Computed values

formula; system; method; remark; F 1s binding energy minus that of F bonded to H in gaseous HF [eV]
fluorinated monoclinic HfO2(-111), with 18.3 F per nm²; "F atom (bonded to H, and to Hf of the surface; donating an H bond to F) of intact adsorbed HF, coverage 0.76 per nm²"; PBEsol ΔSCF on r²SCAN+rVV10 geometries; "not checked against measurements; the surface is metastable, as it has a lower form; a bond of the surface opens"; -0.80